Simulation summary

r2SCAN+rVV10 on rev-vdW-DF2 geometries gives an ordered monolayer of the phosphonic acid C18H39O3P (R-PO(OH)2 → RPO3H* + ½ H2, R = octadecyl) on Al(111) (clean surface) (4.84 molecules/nm², 1 per cell) (remark: not checked against measurements) a work function of the uncoated surface of 4.21 eV.